Simulation summary

formula, space group, theory, result
europium-intercalated graphite (C₆Eu), -, DFT (r2SCAN), mean Bader basin volume (Eu) 25.6 Å³; mean Bader basin volume (C) 8.6 Å³
rhombohedral ordered Mg₀.₇₅Cd₀.₂₅Cl₂, No. 166, r2SCAN+rVV10, mean Bader basin volume (Mg) 5.5 Å³; mean Bader basin volume (Cd) 15.4 Å³; mean Bader basin volume (Cl) 30.1 Å³
orthorhombic CsCmSiS₄, No. 62, r2SCAN+rVV10, mean Bader basin volume (Cs) 37.9 Å³; mean Bader basin volume (Cm) 19.5 Å³; mean Bader basin volume (Si) 5.3 Å³; mean Bader basin volume (S) 31.1 Å³
monoclinic Cs₃P₂Pt, No. 15, r2SCAN+rVV10, mean Bader basin volume (Cs) 37.2 Å³; mean Bader basin volume (Pt) 35.0 Å³; mean Bader basin volume (P) 28.3 Å³